formula	theory	Ta–I interatomic distance for the bond that reacts in the first reactant [angstrom]	Ta–I Mayer bond order in the first reactant (reacting bond)	first reactant's Hirshfeld charge on tantalum [e]	second reactant's reacting H–O bond length [angstrom]	BO_Mayer(H–O) of the reacting bond in reactant 2
TaI5 + CH3OH → Ta(CH3O)I4 + HI (gas-phase protonolysis)	ωB97X-D3(BJ)	2.61	1.26	0.34	0.96	0.98